Computed values

With DD-RSH-CAM, we obtain for the point defect Atᵢ⁰ in monoclinic La₂Cl₅At (Pm) (32-atom host supercell) a calculated max. energy gap near EF of 2.591 eV, a calculated energy separation between the highest filled and lowest empty states of 2.591 eV, a total magnetization of the cell of 1 Bohr magnetons and a largest single-site spin moment (m_max) of 0.725 Bohr magnetons.

Calculations on the point defect Pb(Ca) in orthorhombic Ca₂Ga₂O₅ (Ima2) (sublattice concentration 1/8) with DFT-HSE06 yield a calculated max. energy gap near EF of 3.734 eV and a calculated energy separation between the highest filled and lowest empty states of 3.734 eV.

With mTASK, we obtain for the point defect V(H)⁰ in cubic NaMgIrH₆ (F4̄3m) (36-atom host supercell) (remark: doubtful) a calculated max. energy gap near EF of 2.146 eV.

With PBEsol0, we obtain for tetragonal Mg₂ZnO₃ (I4/mmm) a calculated max. energy gap near EF of 4.945 eV and a calculated energy separation between the highest filled and lowest empty states of 4.945 eV.